First-principles data

HSEsol gives a (100)-oriented surface of orthorhombic Cd₄HgSeTe₄ (Imm2) (9.1 Å thick film) a valence band maximum below the vacuum level of 5.83 eV.

PET-OMat-S (machine-learned potential) predicts that a neutral Si vacancy in Cs2ZnSi (Cmcm) (32-atom cell, from the pure elements) has a ΔEf of 1.29 eV.

MS0 gives a neutral Rh-on-Mg antisite defect (Rh_Mg) in hexagonal Mg₃RhPd₂Ga₃ (P6̄2m) (simulation box of 27 atoms) (remark: doubtful: the cells may differ in a second way, such as a distortion that only some of them made, so their differences needn't come from the stated change) a DOS within ~0.4 eV of EF of 0.341 states/eV per atom.

DFT (r2SCAN) gives In substituting for B in Ga3BP4 (Amm2) (1 in 4) an a-axis lattice constant of 3.750 Å, a b-axis length of 7.513 Å, a unit-cell edge length c of 10.65 Å, an average distance from the dopant site to its 4 nearest neighbors of 2.534 Å and a volume change per atom of 4.253 %.

hybrid DFT (HSE06) predicts that the (110) surface of BeCdSe2 (I-42d) (4.0 Å film) has a calculated Eg (direct) of 3.628 eV.

r²SCAN+SOC predicts that the (11-20) surface of HfZrN (P3m1) (8.1 Å film) has a work function φ of 3.07 eV.

r²SCAN+rVV10 predicts that YSc2Pt9 (P4/mmm) has a DOS within ~0.4 eV of EF of 0.612 states/eV per atom.

DFT (PBEsol) predicts that FrICl2 (R-3m) has a me* of 0.72 m_e.